First-principles data

At the PBEsol level, Ga$_{2}$AlAs$_{3}$ [Cmc2$_{1}$, orthorhombic] (-0.5% uniaxial strain along [100]) shows an energy relative to the unstrained structure of 0.210 meV/atom and an applied uniaxial stress (σ > 0 for tension) of -0.551 GPa. At the PBEsol level, V$_{4}$MoSi$_{3}$C$_{8}$ [P3m1, trigonal] (on the lattice of Ta4MoSi3C8) shows a mean density of states in a window of roughly ±0.4 eV centred on E$_{F}$ of 0.603 states/eV per atom, a maximum local spin moment of 0.494 Bohr magnetons and a spin polarization ratio near the Fermi energy of 3.39 %. At the HSE06 level, ordered Cs1.5Rb0.5KBi [No. 156] shows a calculated smallest direct gap of 0.518 eV. According to r2SCAN-L, ZrSn$_{3}$S$_{8}$ [Cm, monoclinic] (remark: doubtful: it includes the strain energy of another functional's geometry) has an E$_{f}$ of -0.8 eV/atom. According to r2SCAN+D3(BJ), Nb2ReS4Se2 [P3m1] (remark: doubtful: a missing or small moment may come from starting with too little spin, or none) has a net magnetization of 0.1 μB per atom. At the MEAM (force field) level, Ti2VNi3 [R-3m] (-1% uniaxial strain along [1-100]) shows an energy relative to the unstrained structure of 0.948 meV/atom and an applied uniaxial stress (σ > 0 for tension) of -2.204 GPa. According to revTPSS, Mg$_{8}$TiSi$_{3}$O$_{16}$ [Pm, monoclinic] has a reciprocal of the direction-averaged inverse hole effective mass of 2.072 m_0 and a median photon energy of the optical transitions of 11.11 eV. At the PBEsol level, Ca$_{2}$AgBiS$_{4}$ [P2/m, monoclinic] shows an E$_{f}$ of -1.2 eV/atom. According to r2SCAN, HgFeRh4Al2 [P4/mmm] has an aggregate shear-wave velocity V$_{S}$ of 2.820 km/s and a Θ$_{D}$ (elastic) of 388.0 K. At the r2SCAN level, GdOH [R-3m, rhombohedral] shows a reciprocal of the direction-averaged inverse hole effective mass of 0.840 m_0 and a maximum local spin moment of 6.752 Bohr magnetons. According to r2SCAN+rVV10, Ge$_{8}$SiC$_{7}$ [P3m1, trigonal] has a mean atomic volume of 14 Å3/atom. According to HSE06+D3, CI$_{2}$Se$_{4}$ [Pna2$_{1}$, orthorhombic] (at 2 GPa) has a mean atomic volume of 27 Å3/atom.